bare W(110) surface, reaction Si(nPr)(OMe)3 → C6H15O3Si* + H* (by C-H scission; Si(nPr)(OMe)3 = trimethoxy(propyl)silane), 1.13 nm² supercell, gas pressure 10 Pa; transition-state theory on optB88-vdW//r2SCAN+rVV10 (remark: r2SCAN+rVV10 missed its lab check on sticking probabilities; other bonds change too; with estimated vibrations); log10(k_−1/s⁻¹) for the reverse step at 250 °C: 0.3
3C-carborundum, Ag substitutional on Si, neutral charge state, spin moment 3 μ_B, defect density 1×10²⁰ cm⁻³; r2SCAN + T-matrix and Boltzmann transport (remark: this method missed its lab check; leaves out scattering by the defect's spin or reorientation; may not be converged in the phonon mesh); relative reduction in κ_ph (300 K): 60 %; increase in thermal resistivity at 300 K: 2.9 m K/kW
InGaZnO4 (amorphous), O atom (bonded to 2 In and 1 Ga at 1.86 to 2.31 Å), quenched, defect-free, sample ID 3; HSE06 on r2SCAN geometries (remark: such values missed their lab check; a learned potential made the glass); electric quadrupole coupling constant C_Q of the O-17 nucleus: 3.86 MHz
Ti-doped Pt(111) (one substitutional dopant, site 4.6 Å below the surface); rev-vdW-DF2; height of Ti relative to the top atomic plane of the clean surface: -4.56 angstrom; off-centre displacement of the titanium atom: 0.02 angstrom; nearest-neighbor Ti–Pt distance: 2.71 angstrom; partial charge on Ti from Bader analysis: 1.55 e; max. host atom displacement: 0.07 angstrom
individual Cu adatom on Ti(0001) at +1.5% (tensile) in-plane biaxial strain; GGA-PBEsol; shortest interatomic distance to Ti at the top of the lowest hopping barrier: 2.48 angstrom; transition-state height above the clean surface's topmost atom, for the lowest-barrier hop: 1.81 angstrom; magnitude of the adatom's Hirshfeld magnetic moment (spin only) at the easiest hop's transition state: 0.02 μ_B
H2O2-induced Ge–Ge bond oxidation in a GeH2(OH)-GeH3 cluster modeling elemental Ge under aqueous conditions, 3 extra explicit H2O, [etchant] = 1 M, multistep oxidation pathway; ωB97M-V/SMD//B3LYP-D4 (remark: this method missed its lab check; ωB97M-V's barriers for Ge and SiGe are far above those from measured etch rates); ΔG‡ at 25 °C (maximum rise in G from the reactants or any prior minimum): 148.3 kJ mol⁻¹; log10 of the reaction rate per bond in 1/s from the Eyring equation at 25 °C with 1 M etchant: -13.2; log10 of the dilute-limit bimolecular TST rate constant per bond in M⁻¹ s⁻¹ at 25 °C: -13.2
rutile TiO2, (100) film strained 25% of the way to the lattice of WO2, space group Pnnm, the ideal rutile cell's axes; r2SCAN+rVV10 (remark: this method missed its lab check; r2SCAN+rVV10 missed a lab check of how strain shifts anatase's soft mode; undoped rutile TiO2 comes out much too soft); frequency of the soft mode polarized along a: 123 cm^-1; ω_soft (E ∥ b): 109 cm^-1; ω_soft (E ∥ c): 132 cm^-1; soft-mode dielectric strength normalised to the sum over all polar phonons (E ∥ a): 0.98; relative weight of the soft mode in the phonon part of the permittivity (E ∥ b): 0.99; relative weight of the soft mode in the phonon part of the permittivity (E ∥ c): 1
polar orthorhombic (Pca21) HfO2 with Gd on 3.12% of the cation sites and Ta on 3.12% of the cation sites, stress-free, one quasi-random Hf30GdTaO64 cell, lowest unconstrained path found for polarization reversal in 32 formula units; HSE06 on r2SCAN+rVV10 geometries (remark: 4f levels left out); calculated VBM–CBM gap (at the transition state): 5.38 eV
thermally activated ALD of Ru on ruthenium (0001) with a Ru(CH2CHCH2)2(η⁴-1,5-cod) half-cycle followed by the N2H4 half-cycle, doses: 10 Pa for 2 s then 100 Pa for 10 s, with 5 s purges, cod: 1,5-cyclooctadiene; a mean-field microkinetic model on optB88-vdW//rev-vdW-DF2 (worse than guessing on published processes) (remark: this model missed its lab check; the model has no sink for the precursor's carbon, so any that stays limits growth; no growth of Ru, with solid C favoured; that may be false, as this functional puts deposition too far uphill); net areal density of Ru atoms added per cycle at 100 °C: 0.00 atoms/nm²; net areal density of Ru atoms added per cycle at 200 °C: 0.00 atoms/nm²; net areal density of Ru atoms added per cycle at 300 °C: 0.00 atoms/nm²
aqueous equilibrium [Bi(NH3)3(H2O)3]³⁺ + NH3 + H2O ⇌ [Bi(NH3)4(H2O)4]³⁺; ωB97M-V/SMD//B3LYP-D4 with no outer waters (remark: this method missed its lab check; the method's mean absolute error on like measurements is 8.1 log units); log10 of the complex formation constant at 25 °C: 2.2; standard Gibbs free energy of reaction at 25 °C: -12.7 kJ mol⁻¹
gas-phase dissociative ionization e⁻ + SiI(NMe2)3 → SiI(NMe2)2⁺ + NMe2 + 2 e⁻; r2SCAN-D4//ωB97X-D3(BJ) (remark: not checked against measurements); 0 K thermochemical limit for the reaction: 9.56 eV
interstitial H2 in an amorphous In–Ga–Zn oxide with atomic ratio In:Ga:Zn = 2:2:1, E_F = E_C, H2 gas reference; HSE06 (remark: a learned potential made the glass; not checked against measurements); spread (1σ) in formation energy over sites adjacent to voids for H2 that stays intact at charge 0: 0.13 eV
amorphous 5:1:6 indium-gallium-zinc oxide, In atom (neighbours O at 2.09, 2.12, 2.12, 2.15 and 2.24 Å; nearest metal Zn at 2.95 Å; 2.34 Å from the defect) at an O vacancy (charge +2; the missing O was bonded to 2 In and 2 Zn; nearest metals Zn at 1.9 Å, In at 2.2 Å, In at 2.3 Å, Zn at 2.6 Å and Ga at 3.2 Å); r²SCAN (remark: not checked against measurements; a learned potential made the glass; without the cell's charged background, about 0.2 eV higher per unit of positive charge; with the core hole its sign may differ); initial-state chemical shift of the In 1s binding energy from its mean in the defect-free film: 0.13 eV; initial-state In 1s core-level binding energy shift relative to the same atom in the defect-free structure: 0.38 eV
metallic rhodium (Rh) (No. 225), self-supporting film (orientation (100), thickness 0.76 nm), 4 atomic planes, ordered array of 6.9 H adatoms per nm² on the upper surface, at 300 K, current flow in the [001] direction; PBEsol on rescaled r2SCAN geometries (remark: not checked against measurements; functionals differ widely on its moments); width-normalized ballistic conductance at ΔE_F = -0.2 eV: 18.7 G₀/nm; width-normalized ballistic conductance at ΔE_F = -0.1 eV: 20.3 G₀/nm; width-normalized ballistic conductance at ΔE_F = +0.1 eV: 15.6 G₀/nm; width-normalized ballistic conductance at ΔE_F = +0.2 eV: 13.2 G₀/nm
Ce-doped polar orthorhombic Hf0.5Zr0.5O2 (Pca2₁) with Ce on 6.25% of cation sites, epitaxially strained to the (001) plane of the polar phase at -1% biaxial strain, in its own lowest-energy orientation, single Hf15Zr15Ce2O64 SQS; GGA-PBEsol (remark: not checked against measurements); total energy difference with respect to the Pca2_1 ferroelectric film: 0.0 meV per formula unit
Yb-substituted Pbca ZrO2 (antipolar orthorhombic), Yb/(all cations) = 6.25%, compensating O vacancy site fraction = 1.56%, zero external stress, random alloy modelled by one Zr30Yb2O63 SQS; r²SCAN (remark: not checked against measurements); min(a_pc, b_pc, c_pc): 5.058 angstrom; intermediate pseudocubic lattice constant: 5.122 angstrom; longest pseudocubic axis: 5.277 angstrom
amorphous Ga-Zn oxide (Ga:Zn = 1:2), Zn atom (bonded to 4 O; 3.44 Å from the defect) at interstitial H (charge +1; as a hydroxyl; nearest metals Zn at 2.5 Å, Zn at 2.7 Å, Zn at 2.8 Å, Ga at 2.8 Å and Ga at 3.1 Å); r²SCAN (remark: such values missed their lab check; a learned potential made the glass; includes a lasting rearrangement of the glass); C_Q(⁶⁷Zn): 33.3 MHz; quadrupolar asymmetry parameter η_Q: 0.85
(-111) surface of β-ZrF4, reaction Zr* + F* + HCl(g) → ZrCl* + HF(g) at a top Zr atom (originally bonded to 6 F), 1.80 nm² surface cell; HSE06-D3(BJ)//r2SCAN+rVV10 (remark: not checked against measurements); reaction energy for uptake of the ligand: 0.19 eV
α-beryllia, Si substitutional on Be; HSE06; d_min(Si–O), q = 0: 1.71 angstrom; Si dopant offset from the lattice site at q = 0: 0.39 angstrom; d_min(Si–O), q = -2: 1.84 angstrom; Si dopant offset from the lattice site at q = -2: 0.50 angstrom; d_min(Si–O), q = -4: 1.82 angstrom; Si dopant offset from the lattice site at q = -4: 0.48 angstrom
amorphous 4:1:1 indium-gallium-zinc oxide, In atom (bonded to 6 O; 3.70 Å from the defect) at interstitial H (charge -1; as H on metal; nearest metals In at 1.8 Å, Zn at 2.1 Å, In at 2.6 Å, Zn at 2.8 Å and In at 3.0 Å); LAK on r2SCAN geometries (remark: such values missed their lab check, which had only other elements; a learned potential made the glass; usually not the lowest form at this charge); C_Q(¹¹⁵In): -179 MHz
H_i point defect near the interface of a-HfO2 on a-InGaZnO4, on the a-InGaZnO4 side, 1.0 Å from interface 1, bonds: 1 O at charge +1, 1 In and 1 Zn at charge -1; HISS (remark: one site in one model; shallow levels aren't counted); charge state stable throughout the band gap of amorphous InGaZnO4: 1 e
TiO2:Sc,Mo (α-PbO2 type, 2 Sc_Ti + 1 Mo_Ti per 8 f.u.), most stable configuration found, fully relaxed cell, P1 symmetry; r2SCAN+rVV10 (remark: not checked against measurements; the α-PbO2-type cell's phonons weren't tested); smallest unit cell dimension: 4.635 angstrom; second-longest lattice constant: 4.961 angstrom; maximum lattice parameter: 5.559 angstrom; volume per formula unit: 31.95 Å³; Δr_max from ideal atomic positions: 0.28 angstrom
O-site vacancy in amorphous quaternary In–Ga–Zn–O, In:Ga:Zn = 10:1:1, 177-atom cell, configuration 7; HSE06 + transition-state theory with r2SCAN prefactors (remark: a learned potential made the glass; not checked against measurements; the highest saddle's energy is only estimated; corrected for the glass's own relaxation); lg(D / cm² s⁻¹) at 300 °C, Fermi level at E_C, with trapping at charge 0: -12.3; lg(D / cm² s⁻¹) at 400 °C, Fermi level at E_C, with trapping at charge 0: -10.8
gas-phase reaction W(OiPr)5 → W(OiPr)4 + OiPr; PBE0-D3(BJ) (remark: not checked against measurements); bond dissociation enthalpy at 298 K: 321.1 kJ mol⁻¹; molar reaction entropy Δ_rS_m at 298 K and 1 bar: 188 J/(mol K)
CH3OH* dissociation to CH2OH* + H* on F/Ir(111) with 3.9 F atoms/nm², surface cell area 1.03 nm²; rev-vdW-DF2 (remark: this method missed its lab check on clean surfaces' barriers); reaction barrier measured from the adsorbed reactant: 0.80 eV; activation barrier for the back reaction starting from separately adsorbed products: 0.83 eV; ΔΔE_TS (covered − clean, each vs. gas phase): -0.76 eV
amorphous HfO2 with 6.7 OH per nm², reaction O-H* + Hf(NMe2)4 → O-Hf(NMe2)3* + HNMe2 (Hf(NMe2)4 = tetrakis(dimethylamido)hafnium) at a full inhibitor layer of butylphosphonic acid (bound by BuPO3H2 + OH* → PC4H10O3* + H2O; 3.3 per nm²), less one molecule per cell,, 1.19 nm² cell; r2SCAN+rVV10 (remark: one patch of a glass that a learned potential made); Bader partial charge on the reacting O atom in the transition-state structure: -1.24 e; Bader partial charge on the reacting H atom in the transition-state structure: 0.56 e; Bader partial charge on the reacting Hf atom in the transition-state structure: 2.48 e; Bader partial charge on the reacting N atom in the transition-state structure: -1.24 e
Sc(H2O)7³⁺ (aq), capped octahedral, singlet; B3LYP-D4/C-PCM with no outer waters; highest harmonic vibrational frequency: 3821 cm^-1
interstitial N at the coincidence interface of tetragonal MoSi2(110) with two sheets of graphene, most stable interstitial site, one solute atom per 0.71 nm², matched at 4:13 surface cells, rotated by 13.9°, graphene strained by 2.1% and 1.8%; r2SCAN+rVV10 (remark: not checked against measurements; an idealized interface, with no sites tried inside the graphene); energy of the segregated solute minus that of the solute at an interstitial site in bulk MoSi2: -4.49 eV
amorphous In-Ga-Zn oxide (In:Ga:Zn = 2:1:3), O atom (bonded to 2 In and 2 Zn; 3.38 Å from the defect) at an O vacancy (charge 0; the missing O was bonded to 2 In and 2 Zn; nearest metals Zn at 1.6 Å, In at 1.7 Å, In at 2.4 Å, Zn at 2.4 Å and Zn at 3.7 Å); HSE06 on r2SCAN geometries (remark: such values missed their lab check; a learned potential made the glass); electric quadrupole coupling constant C_Q of the O-17 nucleus: -1.13 MHz
monoclinic P21/c HfO2 with 12.5% cation-site Al doping and 3.12% of O sites vacant for charge compensation, epitaxially strained to the (001) plane of the polar phase at -2% biaxial strain, in its own lowest-energy orientation, single Hf28Al4O62 SQS; LDA (remark: not checked against measurements); orientationally averaged static dielectric constant, clamped cell: 16.8; static κ normal to the film at fixed strain, long axis out-of-plane, 2-fold axis in-plane: 14.3; one third of the trace of the optical dielectric tensor: 4.85; minimum principal static dielectric constant (clamped, constant strain): 14.1; intermediate principal value of the clamped static dielectric tensor: 17.3; maximum principal static dielectric constant, strain-clamped: 18.9
B2 LuAu (No. 221), r2SCAN-relaxed structure; PBEsol + Boltzmann transport with a constant mean free path (remark: the same calculation in r2SCAN missed its lab check); ordinary Hall coefficient for ω_cτ ≪ 1 at 295 K (R_H < 0 for electrons): 0.682 ×10⁻¹⁰ m³/C
the aqueous cleavage of the Si-O bond of Si(OSiH3)2(OH)-OSiH3 (a cluster model of SiO2) by NH2OH (by its O), 3 further explicit waters, etchant at 1 mol/L, associative path; LC-ωPBE-D3(BJ)/SMD//B3LYP-D4 (remark: this method missed its lab check); ΔG‡ at 25 °C (maximum rise in G from the reactants or any prior minimum): 90.2 kJ mol⁻¹; log10 of the reaction rate per bond in 1/s from the Eyring equation at 25 °C with 1 M etchant: -3.0